First-principles data

We ran r²SCAN on the (101) surface of orthorhombic BZO (Imma) (BaO-terminated, with ZrO$_2$ beneath, from the bulk band edges) and found that its electron affinity is 0.22 eV. When the (110) surface of tetragonal Cs$_2$HgO$_2$ (I4/mmm) (Cs$_2$HgO$_2$-terminated, with Cs$_2$HgO$_2$ beneath, from the bulk band edges) is calculated with HSE06, the electron affinity is 1.14 eV. When the (011) surface of orthorhombic BaCuScSe$_3$ (Cmcm) (Cu-terminated, with 2 Se beneath, from the bulk band edges) is calculated with HSE06, the electron affinity is 3.98 eV. When the (100) surface of LiAsO3 (C2/c) (ending in half a plane of Li over O, from the bulk band edges) is calculated with r²SCAN, the electron affinity is 2.77 eV. We ran r²SCAN+rVV10 on the (110) surface of monoclinic Ag$_2$HgSnSe$_3$S (Cm) (terminated by a half-occupied layer of Hg, with Se beneath, from the bulk band edges) and found that its electron affinity is 5.23 eV. When the (001) surface of monoclinic lead sesquioxide (P2$_1$/c) (terminated by Pb (out of PbO), with O, O (out of PbO), Pb, O, O, Pb, PbO, O, O, PbO and Pb beneath, from the bulk band edges) is calculated with HSE06, the electron affinity is 3.90 eV. We ran r²SCAN on the (10$\bar{1}$0) surface of trigonal BaSr$_2$O$_3$ (P$\bar{3}$m1) (terminated by O (out of SrO), with Sr (out of SrO) and BaO beneath, from the bulk band edges) and found that its electron affinity is 1.61 eV. We ran HSE06 on the (101) surface of tetragonal BeZnSn$_2$As$_4$ (I$\bar{4}$) (terminated by a half-occupied layer of Zn, with As beneath, from the bulk band edges) and found that its electron affinity is 3.88 eV. We ran HSE06 on the (10$\bar{1}$1) surface of rhombohedral Nb$_2$Ru$_3$Ge$_2$ (R3m) (terminated by a half-occupied layer of Ge, with Ru, Nb, Ru, Ge and Ru beneath, from the bulk band edges) and found that its electron affinity is 3.92 eV. We ran HSE06 on the (001) surface of Y4Si2O7S3 (I41/amd) (ending in half a plane of S over 4 O, from the bulk band edges) and found that its electron affinity is 3.11 eV. When the (001) surface of Cs2MgCl4 (Pnma) (ending in Cs over 2 Cl, from the bulk band edges) is calculated with HSE06, the electron affinity is 0.82 eV. When the (110) surface of monoclinic strontium hypophosphite (C2/c) (H-terminated, with a half-occupied layer of O and P beneath, from the bulk band edges) is calculated with HSE06, the electron affinity is 0.70 eV. We ran r²SCAN on the (10$\bar{1}$0) surface of hexagonal Al$_5$C$_3$N (P6$_3$mc) (Al$_3$CN-terminated, with Al$_4$C$_4$ beneath, from the bulk band edges) and found that its electron affinity is 3.03 eV. We ran HSE06 on the (100) surface of monoclinic ZrSnGe$_2$O$_7$ (C2) (O-terminated, with a half-occupied layer of O, Ge, a half-occupied layer of O and ZrSnO beneath, from the bulk band edges) and found that its electron affinity is 2.09 eV. When the (001) surface of triclinic strontium cobalt tungstate (P$\bar{1}$) (terminated by a half-occupied layer of Co, with O beneath, from the bulk band edges) is calculated with r²SCAN+U, the electron affinity is 1.90 eV. When the (20$\bar{1}$) surface of monoclinic Li$_2$SeO$_4$·H$_2$O (P2$_1$) (terminated by 2 H (out of O2H2), with O (out of O2H2), O, LiO, LiSe, H2O (out of O2H2), 2 O, 2 O (out of O2H2) and LiSe beneath, from the bulk band edges) is calculated with HSE06, the electron affinity is 2.10 eV. We ran r²SCAN+U on the (013) surface of orthorhombic BaNd$_2$CoO$_5$ (Immm) (CoO-terminated, with O beneath, from the bulk band edges) (remark: 4f levels left out) and found that its electron affinity is 2.11 eV. We ran r²SCAN on the (01$\bar{1}$2) surface of calcite-type aluminum orthoborate (terminated by a half-occupied layer of BO, with O beneath, from the bulk band edges) and found that its electron affinity is 2.01 eV. When the (110) surface of cubic ordered Mg$_{0.125}$Cd$_{0.875}$Te (F$\bar{4}$3m) (Cd$_4$Te$_4$-terminated, with MgCd$_3$Te$_4$ beneath, from the bulk band edges) is calculated with HSE06, the electron affinity is 4.09 eV. We ran r²SCAN+rVV10 on the (10$\bar{1}$) surface of monoclinic TeSeO (P2$_1$/m) (Te-terminated, with O beneath, from the bulk band edges) and found that its electron affinity is 3.94 eV. When SiO2 (amorphous) is measured, the electron affinity is 0.9 eV (298 K). We ran HSE06 on the (111) surface of cubic silicon dioxide (I$\bar{4}$3m) (terminated by a half-occupied layer of O, with O beneath, from the bulk band edges) and found that its electron affinity is 2.79 eV. When the (100) surface of kyanite-type Al$_2$GeO$_5$ (terminated by O (out of AlO$_2$), with AlO (out of AlO$_2$) and O beneath, from the bulk band edges) is calculated with r²SCAN, the electron affinity is 3.58 eV. When the (001) surface of Mg2CdZn2Te5 (I-4m2) (ending in half a plane of Zn over Te and Mg, from the bulk band edges) is calculated with r²SCAN+rVV10, the electron affinity is 3.65 eV. When the (111) surface of cubic ScRhZn$_4$ (F$\bar{4}$3m) (terminated by 3 Zn, with Rh beneath, from the bulk band edges) is calculated with HSE06, the electron affinity is 3.37 eV.